DFT results

r2SCAN+SOC + Boltzmann transport with a constant mean free path gives SrPt2 in Fd-3m (r2SCAN structure) (remark: not checked against measurements) a transverse ordinary magnetoresistance Δρ/ρ$_0$ (three-axis mean, B × mean free path = 100 T·nm) of 1.1 %, a transverse ordinary magnetoresistance Δρ/ρ$_0$ (three-axis mean, B × mean free path = 1000 T·nm) of 50 %, an ordinary (orbital) longitudinal magnetoresistance averaged over three axes at a field–mean-free-path product of 100 T nm of 0.65 % and an ordinary (orbital) longitudinal magnetoresistance averaged over three axes at a field–mean-free-path product of 1000 T nm of 19 %.